tetragonal B2 N1 P1 [P$\bar{4}$m2, no. 115] was studied in TPSS (remark: doubtful: it includes the strain energy of another functional's geometry), where its alloy formation enthalpy from the F$\bar{4}$3m parent compounds BN and BP equals 534.3 meV atom⁻¹.